compound & symmetry & case & method & mean radial displacement of the defect's first coordination shell (positive outward) [Å] & largest host-atom relaxation distance [Å] \\
\hline
ordered W0.25Mo0.75S2 & Pmm2, #25 & neutral molybdenum vacancy defect (site 1 of 3), 24-site supercell & PBE+D3(BJ) & -0.017 & 0.029 \\
PbSnS2 & Amm2 & neutral Sn-on-S antisite (5-fold site), 24-atom cell & r2SCAN+rVV10 & 0.028 & 0.172 \\
Si5Ge3 & P1 & neutral Ge vacancy (site 3 of 3), 32-atom cell & DFT-PBEsol & -0.579 & 1.984 \\
MoS4Ta & P-6m2, #187 & neutral tantalum on the molybdenum site, 24-site supercell & PBE+D3(BJ) & 0.028 & 0.029 \\
Hf3S8Sn & P-3m1, #164 & neutral hafnium vacancy defect (site 1 of 2), 36-site supercell & PBE+D3(BJ) & -0.257 & 0.971 \\
Bi2SbTe3 & P3m1 & neutral Bi vacancy (site 2 of 4), 36-atom cell & PBE+D3(BJ) & -0.070 & 0.220 \\
AgAl3 & P4/mmm, #123 & neutral aluminum vacancy defect (next to 12 Al), (001)-oriented, in-plane biaxial strain of -1%, supercell size 32 atoms & DFT-PBE & -0.038 & 0.041 \\
ordered Mg0.125Cd0.375Zn0.5O & P3m1, #156 & neutral oxygen vacancy defect (next to 3 Cd and 1 Zn), 32-site supercell & DFT-PBEsol & -0.252 & 0.308 \\
TaNbC2 & P-6m2 & neutral Nb vacancy, 32-atom cell & DFT (LDA) & 0.036 & 0.100 \\
CdI2-type Cl2Mg & - & neutral magnesium vacancy defect, (0001)-oriented, in-plane biaxial strain of +1%, supercell size 27 atoms & rVV10 & 0.015 & 0.052 \\
ordered Sn0.5Si0.125Ge0.375 & Pm, #6 & neutral germanium vacancy defect (site 3 of 3), 32-site supercell & DFT-PBEsol & -0.479 & 0.618 \\
O7ScSi2Y & C2, #5 & neutral oxygen vacancy defect (site 3 of 4), 33-site supercell & DFT (LDA) & -0.285 & 0.307 \\
W2GeSi3 & Amm2 & neutral Si vacancy (next to 5 Si and 5 W), 36-atom cell & DFT-PBE & -0.026 & 0.154 \\
ordered Hf0.5Zr0.5H2 & C2/m, #12 & neutral hafnium on the zirconium site, 24-site supercell & DFT-PBE & -0.026 & 0.027 \\
Si2TiW & Pmm2, #25 & neutral silicon vacancy defect (next to 6 Si, 2 Ti and 4 W), 32-site supercell & DFT-PBEsol & -0.066 & 0.283 \\
GeSe4Tl2Zn & I-42m, #121 & neutral germanium vacancy defect, 32-site supercell & DFT-PBEsol & 0.350 & 0.571 \\